Calculated properties

Calculations on rhombohedral ScInTe2 [R-3m, rhombohedral] with r²SCAN+rVV10 yield an energy of formation of -0.99 eV per atom.